Compound & Functional & Remark & Thermochemical threshold energy at 0 K [eV] \\
\hline
gas-phase dissociative ionization e⁻ + ScEt3 → ScEt2 + C2H5⁺ + 2 e⁻ & CCSD(T)//ωB97X-D3(BJ) & not checked against measurements & 11.16 \\